Task: estimate the r2SCAN result for 4H-SiC (P63mc) with Pb on 2.78% of the C sites (1.3×10²¹ cm⁻³) (periodic array of neutral dopants, site beside 4 Si (hexagonal), at the undoped r2SCAN lattice, a competing form, moved to the site beside 4 Si (quasi-cubic), site symmetry 3m) (remark: not checked against measurements).
Answer: energy referenced to the most stable defect geometry with local symmetry 3m 0.06 eV, mean NN distance d_NN of Pb 2.293 Å, shortest bond length around Pb 2.292 Å, longest bond distance from Pb to its first coordination shell 2.293 Å and Pb displacement from the substitutional site 0.07 Å